Computed values

## c-In2O3, point defect Ni_{In}, charge 0, spin 1/2, on the In site with 6 O at a mean 2.18 Å, about Ci symmetry, nucleus: In with 6 O at 2.11 to 2.25 Å, 3.79 Å from the atom with the most spin, mean of 2 alike
PBEsol on HSE06 geometries results
e²Qq/h of ¹¹⁵In: -133 MHz
spin density integrated over the atom's Voronoi cell: 0.000 electrons

## InGaZnO4 [P2/m], point defect V_{Ga}, Ga and Zn ordered in rows, charge 0, spin 1/2, about C1 symmetry, nucleus: In with 6 O at 2.15 to 2.22 Å, 3.88 Å from the atom with the most spin
PBEsol on HSE06 geometries results
remark: the state is in doubt
e²Qq/h of ¹¹⁵In: 187 MHz
spin density integrated over the atom's Voronoi cell: 0.000 electrons